Calculated properties

* In4GaAlN6 (Cm), (010) surface, 5.1 Å film: r²SCAN average nearest-neighbor distance ⟨d$_{NN}$⟩ 1.982 Å, film thickness t from the outermost nuclear positions 3.322 Å, minimum nearest-neighbour distance 1.905 Å
* bismuth tantalate (I4$_1$/amd), (1 1 0)-oriented surface, 5.3 Å thick: PBEsol average nearest-neighbor distance ⟨d$_{NN}$⟩ 1.911 Å, film thickness t from the outermost nuclear positions 4.496 Å, minimum nearest-neighbour distance 1.813 Å
* Mo3 S3 Se5 W1 (P3m1), $\mathrm{Cl_{S}}$ defect (site 2 of 3), sublattice concentration 1/9: r2SCAN+D3(BJ) lattice parameter a 3.252 Å, lattice constant c 25.55 Å, average nearest-neighbor distance at the 3-coordinate dopant site 2.529 Å, relative variation of the volume per atom 0.118 %
* orthorhombic cesium lead bromide (Pnma), (0 1 0)-oriented surface, 6.8 Å thick: PET-MAD-S 1.6 (machine-learned potential) E$_{surf}$ 0.21 J m⁻²
* hafnium indium carbide MAX phase, $\mathrm{Si_{C}}$ defect, sublattice concentration 1/8: LDA N(E) within ~0.4 eV of E$_F$ 0.317 states/eV per atom
* S2 Sc6 Se3 Te4, freestanding sheet: PBEsol (remark: doubtful: the cell and its end members may not have kept one structure) enthalpy of mixing from the two-dimensional end members Sc$_2$SeTe$_2$ and Sc$_2$SeS$_2$ of the same structure type 28.64 meV per atom
* Al1 N3 Sc2 (C2/m): MACE-MPA-0 (machine-learned potential) (remark: without LO-TO splitting) ω$_{max}$(Γ) 617 1/cm
* TmZn (Pm-3m), (110) surface, 4.9 Å film: LDA net spin moment 0.57 μB/atom
* W2MoSi6 (C222), (001) surface, 19.7 Å film: PBE (remark: doubtful: it includes the strain energy of another functional's geometry) E$_{surf}$ 2.03 J m⁻²
* Mg5Zn2O7 (C2/m), neutral O vacancy (next to 4 Mg and 2 Zn), 42-atom cell, from the pure elements: revTPSS (remark: doubtful: it includes the strain energy of another functional's geometry) E$_f$ 5.49 eV
* C4 Ge4 Si5 Sn3 (P3m1), $\mathrm{V_{Sn}}^{0}$ defect (next to 3 C), calculated in a cell of 48 atoms: TPSS N(E) within ~0.4 eV of E$_F$ 0.205 states/eV per atom
* Hf3 O8 V1 (C2/m): PBEsol mean Hf–neighbor distance (6 nearest neighbors) 2.077 Å